r2SCAN+U gives ordered CaCeAlGe₀.₇₅Si₀.₂₅O₆ (R3) a heat of formation of -3.21 eV/atom.
r2SCAN+U predicts that Cr₂MoO₆ (P4̄2₁m) has a heat of formation of -2.13 eV/atom.
r²SCAN gives Sr₃La₂Te₂O₁₂ (P2₁/c) a heat of formation of -2.62 eV/atom.
r2SCANh gives Cu16TcB15S32 (P-4) a heat of formation of -0.46 eV/atom.
r2SCAN+rVV10 predicts that RaTa₂Se₄ (Pbcm) has a heat of formation of -1.27 eV/atom.
r2SCAN+U gives Pb₂MnO₆ (P4₂/mnm) a heat of formation of -1.27 eV/atom.
PBEsol predicts that Li2HfN2 (P63/mmc) has a heat of formation of -1.10 eV/atom.
r2SCAN+rVV10 gives BaLa7Sb6 (P21) a heat of formation of -1.32 eV/atom.
r2SCAN+rVV10 predicts that Co₄Zn₃Ga₇ (P6₃/mmc) has a heat of formation of -0.11 eV/atom.
r2SCAN+rVV10 predicts that BC₁₈OF₁₅ (P1̄) has a heat of formation of -0.86 eV/atom.
r2SCAN+U predicts that TiV₁₉O₂₀ (I4) has a heat of formation of -2.13 eV/atom.
r²SCAN predicts that HfZrC2 (Fd-3m) has a heat of formation of -1.04 eV/atom.
r²SCAN gives Pb2Y2O7 (Fd-3m) a heat of formation of -2.32 eV/atom.
r²SCAN gives Ba₄Sc₂Zr₂O₁₁ (P4/mmm) a heat of formation of -3.50 eV/atom.
r2SCAN+rVV10 predicts that Ga₆Te₅Se (P6̄2m) has a heat of formation of -0.45 eV/atom.
r²SCAN predicts that La2TbAu2As4 (C2/m) has a heat of formation of -1.20 eV/atom.